HMe-amd adsorbed on Cu(111), HMe-amd: N,N'-dimethylacetamidine | detailed balance with unit sticking on optB88-vdW//rev-vdW-DF2 (remark: the same calculation in rev-vdW-DF2 missed its lab check on binding energies) | log10 of the desorption rate constant in s⁻¹ (200 °C) 6.5 | log10 of the desorption rate constant in s⁻¹ (300 °C) 8.3 | log10 of the desorption rate constant in s⁻¹ (400 °C) 9.6
Si₂H₆(ads) on Si-terminated TiSi₂(111), C54 phase | detailed balance with unit sticking on rev-vdW-DF2 (remark: this method missed its lab check on binding energies; some starts fell apart, so it may be short-lived) | log10 of the desorption rate constant in s⁻¹ (200 °C) 10.1 | log10 of the desorption rate constant in s⁻¹ (300 °C) 11.1 | log10 of the desorption rate constant in s⁻¹ (400 °C) 11.8
Al(CH3)Cl2 adsorbed on Al-terminated θ-CuAl2(001) | detailed balance with unit sticking on r2SCAN+rVV10//rev-vdW-DF2 (remark: the same calculation in rev-vdW-DF2 missed its lab check on binding energies) | log10 of the desorption rate constant in s⁻¹ (200 °C) 0.4 | log10 of the desorption rate constant in s⁻¹ (300 °C) 3.2 | log10 of the desorption rate constant in s⁻¹ (400 °C) 5.2
SiI3CH2CHCH2 adsorbed on Co/Si-terminated CoSi(100) | detailed balance with unit sticking on rev-vdW-DF2 (remark: this method missed its lab check on binding energies) | log10 of the desorption rate constant in s⁻¹ (200 °C) -5.1 | log10 of the desorption rate constant in s⁻¹ (300 °C) -0.8 | log10 of the desorption rate constant in s⁻¹ (400 °C) 2.2
AlH2(EtCp) adsorbed on Al-terminated RuAl(100) | detailed balance with unit sticking on rev-vdW-DF2 (remark: this method missed its lab check on binding energies) | log10 of the desorption rate constant in s⁻¹ (200 °C) -8.3 | log10 of the desorption rate constant in s⁻¹ (300 °C) -3.6 | log10 of the desorption rate constant in s⁻¹ (400 °C) -0.3
Zn(C₂H₅)F adsorbate on Mo(110) | detailed balance with unit sticking on r2SCAN+rVV10//rev-vdW-DF2 (remark: the same calculation in rev-vdW-DF2 missed its lab check on binding energies; some starts fell apart, so it may be short-lived) | log10 of the desorption rate constant in s⁻¹ (200 °C) -6.1 | log10 of the desorption rate constant in s⁻¹ (300 °C) -2.0 | log10 of the desorption rate constant in s⁻¹ (400 °C) 0.8
CH₃NH₂* on tetragonal MoSi₂(110) (Mo/Si termination) | detailed balance with unit sticking on RPBE//rev-vdW-DF2 (remark: the same calculation in rev-vdW-DF2 missed its lab check on binding energies) | log10 of the desorption rate constant in s⁻¹ (200 °C) 10.2 | log10 of the desorption rate constant in s⁻¹ (300 °C) 11.2 | log10 of the desorption rate constant in s⁻¹ (400 °C) 12.0
BHBr₂ adsorbate on W(110) | detailed balance with unit sticking on r2SCAN+rVV10//rev-vdW-DF2 (remark: the same calculation in rev-vdW-DF2 missed its lab check on binding energies; some starts fell apart, so it may be short-lived) | log10 of the desorption rate constant in s⁻¹ (200 °C) -16.0 | log10 of the desorption rate constant in s⁻¹ (300 °C) -10.3 | log10 of the desorption rate constant in s⁻¹ (400 °C) -6.3
CO₂(ads) on the mixed Sc–Si termination of ScSi(010) (unit cell edges c < a < b) | detailed balance with unit sticking on rev-vdW-DF2 (remark: this method missed its lab check on binding energies; the program warned about an electronic state) | log10 of the desorption rate constant in s⁻¹ (200 °C) -7.9 | log10 of the desorption rate constant in s⁻¹ (300 °C) -3.7 | log10 of the desorption rate constant in s⁻¹ (400 °C) -0.7
CpH(ads) on Ir(211) | detailed balance with unit sticking on rev-vdW-DF2 (remark: this method missed its lab check on binding energies) | log10 of the desorption rate constant in s⁻¹ (200 °C) -16.3 | log10 of the desorption rate constant in s⁻¹ (300 °C) -10.3 | log10 of the desorption rate constant in s⁻¹ (400 °C) -6.1
Hdmpd adsorbed on Ru(0001), Hdmpd: 2,4-dimethyl-1,3-pentadiene | detailed balance with unit sticking on optB88-vdW//rev-vdW-DF2 (remark: the same calculation in rev-vdW-DF2 missed its lab check on binding energies) | log10 of the desorption rate constant in s⁻¹ (200 °C) -5.8 | log10 of the desorption rate constant in s⁻¹ (300 °C) -1.4 | log10 of the desorption rate constant in s⁻¹ (400 °C) 1.6
Ni-terminated δ-Ni₂Si(100) (axes b < a < c) with adsorbed cyclo[CH(CH₂CH₃)CH₂CH₂CH₂CH₂] | detailed balance with unit sticking on rev-vdW-DF2 (remark: this method missed its lab check on binding energies) | log10 of the desorption rate constant in s⁻¹ (200 °C) 7.7 | log10 of the desorption rate constant in s⁻¹ (300 °C) 9.3 | log10 of the desorption rate constant in s⁻¹ (400 °C) 10.4